Calculated properties

[r2SCAN+D3(BJ)] KLi2F3 (I4/mmm): electron effective mass = 0.62 m_e
[r²SCAN] thoreaulite (Ta2SnO6), vanadium incorporated on the Ta sublattice, 25% V: calculated widest gap near the Fermi level = 1.168 eV, calculated gap between filled and empty levels = 1.168 eV
[LDA] Sc3SiN (P4/mbm), (100) surface, 6.0 Å film: calculated band gap = 0.00 eV
[LDA] Au5Ag (P4/mmm): density of states within about 0.4 eV of the Fermi level = 0.302 states/eV per atom
[r²SCAN] 4H-silicon carbide, (10-10) surface plane, 10.7 Å film, hydrogen-capped: ionization potential = 5.17 eV
[LAK] PtPdNi2Si3Ge (Pm) (remark: doubtful: it includes the strain energy of another functional's geometry): energy of mixing from PtPdNi2Ge4 and PtPdNi2Si4 in the Pm structure = 2.397 meV/atom
[HSE06] BaPtIn2 (Cmcm), (110) surface plane, 8.4 Å film: calculated band gap = 0.00 eV
[HSE06] Cu14AlSn (Amm2): density of states within about 0.4 eV of the Fermi level = 0.231 states/eV per atom
[r²SCAN] LaYNi4Ga2 (P-6m2), Zn substituting for Ni (next to 3 Ga, 1 La, 3 Ni and 3 Y), 1 in 16: lattice constant a = 4.153 Å, lattice constant c = 9.326 Å, change in volume per atom = 0.922 %
[BLYP] Hf4CuZn (P4/mcc), neutral antisite Zn on the Hf sublattice, 24-atom cell: density of states within about 0.4 eV of the Fermi level = 1.030 states/eV per atom
[LDA] Mg2Zn3STe4 (R3m): formation energy = -0.59 eV/atom
[HSE06] Cs2LiIrBr6 (P-3m1), (11-20) surface, 7.4 Å film: calculated smallest direct gap = 3.347 eV
[r²SCAN] PdNi2Sn4 (R-3m), neutral antisite Sn on the Pd sublattice, 28-atom cell: mean outward shift of the defect site's first shell of neighbours = 0.121 Å, largest shift of a host atom = 0.199 Å
[PET-MAD-S 1.6 (machine-learned potential)] Mg2Y3Ag (P4/mmm) (remark: without LO-TO splitting): highest zone-center phonon = 230 cm-1
[WC] manganese (P6_3/mmc), (0001) surface plane, 9.9 Å film (remark: doubtful: it includes the strain energy of another functional's geometry): surface energy = 2.98 J/m2
[r²SCAN] Hf6MoAl (I4/mmm), (100) surface plane, 11.3 Å film: mean distance to the nearest neighbour = 2.861 Å, distance between the film's outermost nuclei = 9.312 Å, shortest distance between two atoms = 2.711 Å
[MS0] Sr3VSi2O8 (P-3m1), neutral Sr vacancy defect (23-fold site), 42-atom cell, from the pure elements (remark: doubtful: it includes the strain energy of another functional's geometry): formation energy = 2.84 eV
[r²SCAN] W2Ir3RhAl2 (I4mm): density of states within about 0.4 eV of the Fermi level = 0.278 states/eV per atom, shear modulus (Hill average) = 177.3 GPa, Young's modulus (Hill average) = 442.2 GPa, energy of mixing from WRh2Al and WIr2Al in the P4/mmm structure = -4.531 meV/atom, Poisson's ratio (Hill average) = 0.247, longitudinal speed of sound in a polycrystal = 5.701 km/s
[PBEsol] CsCdTlCl6 (P312), (11-20) surface, 13.6 Å film: ionization potential = 7.23 eV
[r²SCAN] PdPtGe (P4/nmm), (100) surface plane, 3.8 Å film: work function = 4.85 eV
[PBEsol] Li2Ga2SeS3 (C2): formation energy = -1.00 eV/atom
[optB88-vdW] BaNiSi (P4/nmm), (100) surface plane, 12.0 Å film (remark: doubtful: it includes the strain energy of another functional's geometry): surface energy = 0.98 J/m2
[r2SCAN+SOC] Ca3LaPt8 (P1), neutral Pt vacancy defect (site 4 of 4), 36-atom cell: density of states within about 0.4 eV of the Fermi level = 0.561 states/eV per atom
[SG4] BaPdSn3, (100) slab, about 10 Å thick (remark: doubtful): density of states within about 0.2 eV of the Fermi level = 0.449 states/eV per atom
[HSE06] Si5Ge2Sn3 (Imm2), As substituting for Ge (next to 4 Sn), 1 in 6: calculated widest gap near the Fermi level = 0.540 eV, calculated gap between filled and empty levels = 0.000 eV
[BLYP+D3(BJ)] CaAs2 (P2_1/m), (010) surface plane, 9.4 Å film (remark: doubtful: it includes the strain energy of another functional's geometry): surface energy = 1.17 J/m2
[r²SCAN] RbAmCO5 (P6_3/mmc), neutral O vacancy defect (3-fold site), 48-atom cell, from the pure elements (remark: doubtful: it includes the strain energy of another functional's geometry): formation energy = 4.52 eV
[r²SCAN] CrAl7 (Fm-3m), neutral Al vacancy defect (next to 10 Al and 2 Cr), 32-atom cell: mean outward shift of the defect site's first shell of neighbours = -0.031 Å, largest shift of a host atom = 0.060 Å
[LDA] Ta2TiC3 (P-3m1), neutral antisite Ti on the Ta sublattice (site 1 of 2), 48-atom cell, from the pure elements (remark: doubtful: it includes the strain energy of another functional's geometry): formation energy = -0.84 eV
[HSEsol] stannite Cu2CdSiTe4 (I-42m): calculated widest gap near the Fermi level = 1.220 eV, calculated gap between filled and empty levels = 1.220 eV
[SOGGA] Hf4Ti2CN5 (P3m1): density of states within about 0.4 eV of the Fermi level = 0.295 states/eV per atom
[PBEsol] Cs4Sn3PbBr12 (I4/m): formation energy = -1.37 eV/atom